First-principles data

LDA predicts that a bilayer of α-In2Se3 (fourfold side up) on α-In2Se3 (fourfold side down) in AbBcA AcBbA stacking (under a vertical pressure of 0.5 GPa, sites lettered from the bottom, anions in capitals) (remark: not checked against measurements; a layer's own planes slip at some shifts, so it may keep its form only by symmetry) has an energy (enthalpy) relative to AbBcA BaCcB stacking of 140.28 meV per unit cell and a vertical distance between the nearest atomic planes of adjacent layers of 3.606 angstrom.